Simulation summary

compound & case & functional & remark & atoms-in-molecules (AIM) Bader charge of Co [e] & total Bader charge of the ligands [e] & outward displacement Δz of the cobalt atom [Å] & shortest cobalt–surface bond length [Å] & number of surface bonds retained by the Co atom \\
\hline
(0001) surface of cobalt with one adatom & added Co atom (originally bonded to 3 Co) carrying 1 hfac, surface unit cell of 1.31 nm² & r2SCAN+rVV10 & a state may be metastable & 0.62 & -1.73 & 0.08 & 2.30 & 4 \\